Simulation summary

r2SCAN+rVV10 gives polar orthorhombic (Pca21) ZrO2 with Sm on 18.8% of the cation sites and compensating vacancies on 4.69% of the O sites (stress-free, one quasi-random Zr26Sm6O61 cell) (remark: the polar phase is strongly distorted) a mean Bader charge of Sm of 2.20 e, a mean Bader charge of Zr of 2.68 e and a mean Bader charge of O of -1.36 e.